With r2SCAN+rVV10, we obtain for a (10-10) slab in vacuum with 6 cation layers cleaved from bulk wurtzite ZnO (space group P6_3mc) (2×1 in-plane cell, uptake of 2 HF per face per 34 Å²) (remark: not checked against measurements) a surface stress along the cell's 6.46 Å edge (positive if tensile) of 0.34 N/m, a surface stress perpendicular to the cell's 6.46 Å edge (positive if tensile) of 1.21 N/m and a magnitude of the shear surface stress along the cell's 6.46 Å edge of 0.00 N/m.